Calculated properties

Ru(0001) with one hcp-bound O atom per four top-layer Ru atoms (2×2 periodicity), surface Ru atom (bonded to H and 9 Ru, and to B of the adsorbate; 1.2 Å below the adsorbate-free surface's top heavy atom) beside intact adsorbed B2H6, coverage = 0.99/nm2 | PBEsol ΔSCF on r2SCAN+rVV10 geometries (remark: its lab check passed, but had no case like this; at best metastable, as a reacted form is lower) | core-level Ru 3d5/2 binding energy (from the Fermi level, calibrated to one measured line) 279.67 eV | core-level Ru 3d5/2 binding-energy shift (relative to the substrate's own line) -0.32 eV